## BiS3Sb3Te3, two-dimensional crystal
DFT-PBE results
computed widest gap near the Fermi level: 0.769 eV
computed gap between filled and empty levels: 0.769 eV

## Al3GaP2Sb2 [P-4m2, no. 115], neutral Ga vacancy (VGa), cell size N_atoms = 32
DFT-PBE results
computed widest gap near the Fermi level: 0.310 eV
computed gap between filled and empty levels: 0.000 eV

## MoO6W [P4mm, no. 99], Ta substitutional on Mo (TaMo), 1-in-4 replacement
DFT-r2SCAN results
computed widest gap near the Fermi level: 0.856 eV
computed gap between filled and empty levels: 0.000 eV

## GeO8Sn3 [Cmmm, no. 65]
mBJ results
computed widest gap near the Fermi level: 2.635 eV
computed gap between filled and empty levels: 2.635 eV

## O2W [P63/mmc, no. 194], neutral Cu interstitial (Cu_i), cell size N_atoms = 24
PBEsol+U results
computed widest gap near the Fermi level: 0.995 eV
computed gap between filled and empty levels: 0.000 eV

## AuBr, two-dimensional crystal
DFT-HSE06 results
computed widest gap near the Fermi level: 3.051 eV
computed gap between filled and empty levels: 3.051 eV

## gamma-AlHO2 [Cmc21, no. 36], Si substitutional on Al (SiAl), +0.8% equibiaxial strain parallel to (010), Si doping level 12.5%
PBE+D3(BJ) results
computed widest gap near the Fermi level: 4.952 eV
computed gap between filled and empty levels: 0.000 eV

## ScAlO3 [R32], neutral Al vacancy, 40-atom cell
DFT-PBEsol results
computed widest gap near the Fermi level: 4.292 eV
computed gap between filled and empty levels: 0.000 eV